DFT results

| Crystal | Space group | System | Functional | Result | experimental value |
|---|---|---|---|---|---|
| Ga2AlSbAs2 | I-4m2 | (100) face, 4.1 Å film | r2SCAN | ionisation energy 5.11 eV | - |
| Mg4Sn2SiGeN8 | P1 | - | PET-OMat-S (machine-learned potential) | cell volume per atom 12.9 A^3/atom | - |
| ordered Ga0.5In0.5Sb | P3m1 | (11-20) face, 6.8 Å film | PBE | average nearest-neighbour interatomic distance 2.729 Å; distance between the top and bottom atomic planes of the slab 5.185 Å; min. internuclear distance 2.660 Å | - |
| PdNi | R-3m | (10-10) surface, 5.4 Å film | PET-OMat-S (machine-learned potential) | surface energy 1.71 J m⁻² | - |
| vanadium(IV) oxide(R) | - | (100) face, 4.5 Å film | PBE | work function Φ 5.38 eV | VO2 (P21/c): work function 4.81 eV |
| Hf3S5Se | Cm | - | PBE+D3(BJ) | harmonic mean of the directional hole effective masses 0.409 mₑ | - |
| GeS | - | sheet | PBE | electron affinity (EA) 3.31 eV | - |
| CuAl3 | C2/m | (010) face, 7.0 Å film | EAM (force field) | surface energy 1.27 J m⁻² | - |